Simulation summary

[PBEsol, Reuss's bound at 300 K] C2 Zr3 (C2/m, monoclinic): BR (300 K, PBEsol) = 161.4 GPa
[PBEsol, Reuss's bound at 300 K] B6 Rh1 Y2 (Pmma, orthorhombic): BR (300 K, PBEsol) = 192.3 GPa
[PBEsol, Reuss's bound at 300 K] Ga1 Pr1 Sb2 (C2221, orthorhombic): BR (300 K, PBEsol) = 62.7 GPa
[PBEsol, Reuss's bound at 300 K] Dy2 Ga3 Pt4 (Cmce, orthorhombic): BR (300 K, PBEsol) = 145.9 GPa